DFT results

When aqueous [PO4]³⁻ (tetrahedral, singlet) is calculated with ωB97M-V/SMD//B3LYP-D4 with no outer waters, the Wiberg bond index between phosphorus and the oxo oxygen is 0.92.